DFT results

* GaAlP₂(11-20) slab in P3m1, trigonal, 3.8 Å film: PET-OMat-S (machine-learned potential) γ_surf 0.62 J m⁻²